First-principles data

Crystal	Space group	Functional	ΔHf [eV atom⁻¹]
PtNi2Ge4	R-3m	r2SCAN+rVV10	-0.28